Simulation summary

* CuPt₆Co (space group Fm3̄m, cubic): DFT (r2SCAN) colour CIELAB (L*) 87, colour CIELAB (a*) 1, colour CIELAB (b*) 3, colour CIELAB (C*) 3
* La6RuIr2Br3 (space group C2/m), 193Ir Mössbauer spectrum: r2SCAN+rVV10 isomer shift against Ir metal (Ir) 3.77 mm/s